First-principles data

Cs₂Rb₃KTa₂O₈ in R3, no. 146, (02-21) face
functional: r2SCAN meta-GGA
surface energy per unit area: 0.27 J m⁻²

Y2Cu3Zn8Ga6 in R-3m, (10-11) surface
functional: DFT (PBEsol)
surface energy per unit area: 1.02 J m⁻²

CsAlSi₁₆ in Fd-3m, no. 227, (110) face
functional: r2SCAN meta-GGA
surface energy per unit area: 1.09 J m⁻²

AuCu3-type YbSn₃, (221) face
functional: r2SCAN meta-GGA
surface energy per unit area: 0.59 J m⁻²

Li3PS4 in I-42m, (101) surface
functional: r2SCAN meta-GGA
remark: perhaps lowered by a distortion
surface energy per unit area: 0.61 J m⁻²

triiron silicide in Pm-3n, no. 223, (310) face
functional: r2SCAN meta-GGA
surface energy per unit area: 2.30 J m⁻²

SnBi2Sb2 in P-3m1, (0001) surface
functional: r2SCAN meta-GGA
surface energy per unit area: 0.29 J m⁻²

SiPF7 in Pmn21, (201) surface
functional: r²SCAN+rVV10
surface energy per unit area: 0.10 J m⁻²

keatite silicon(IV) oxide, (101) face
functional: r2SCAN meta-GGA
surface energy per unit area: 1.70 J m⁻²
measured: SiO2 (amorphous): mean surface energy 0.259 J/m² (296 K, surface enthalpy, dried precipitated silica gel, heat of solution calorimetry)

RbTlGa₂Te₃ in C2/m, no. 12, (11-1) face
functional: r²SCAN+rVV10
surface energy per unit area: 0.37 J m⁻²

HfTaZnGa₄Ge in P2, no. 3, (010) face
functional: r2SCAN meta-GGA
remark: perhaps lowered by a distortion
surface energy per unit area: 1.33 J m⁻²

hafnium dioxide in C2/m, no. 12, (601) face
functional: r2SCAN meta-GGA
surface energy per unit area: 1.23 J m⁻²

Li₃NiIr₅Zn in Cm, no. 8, (201) face, non-spin-polarized
functional: DFT (PBEsol)
surface energy per unit area: 1.85 J m⁻²

trirutile zinc tantalate, (103) face
functional: r2SCAN meta-GGA
surface energy per unit area: 1.24 J m⁻²

HgSb2 in P-3m1, (01-12) surface
functional: r²SCAN+rVV10
remark: perhaps lowered by a distortion
surface energy per unit area: 0.45 J m⁻²

Ag₂PtO₃ in Cm, no. 8, (001) face
functional: r2SCAN meta-GGA
remark: may be polar
surface energy per unit area: 1.05 J m⁻²

CaCu4Au in P-6m2, (11-21) surface
functional: r2SCAN meta-GGA
surface energy per unit area: 1.22 J m⁻²

WSi in P-6m2, no. 187, (21-30) face
functional: r2SCAN meta-GGA
surface energy per unit area: 2.57 J m⁻²

Li₂Ti₃Pd₂AuIn₃ in P3m1, no. 156, (01-14) face
functional: r2SCAN meta-GGA
remark: may be polar
surface energy per unit area: 1.49 J m⁻²

Pd₆SiSb₂ in P-62m, no. 189, (21-30) face
functional: r2SCAN meta-GGA
surface energy per unit area: 0.96 J m⁻²

GaSn2Br5 in I4/mcm, (100) surface
functional: r²SCAN+rVV10
surface energy per unit area: 0.23 J m⁻²

MoB₂O₆ in C2, no. 5, (11-1) face
functional: r2SCAN meta-GGA
surface energy per unit area: 0.26 J m⁻²

CdZnSb₃As in P4₁, no. 76, (110) face
functional: r2SCAN meta-GGA
surface energy per unit area: 0.47 J m⁻²

MnNiAs in P4/nmm, no. 129, (112) face
functional: r2SCAN meta-GGA
surface energy per unit area: 1.15 J m⁻²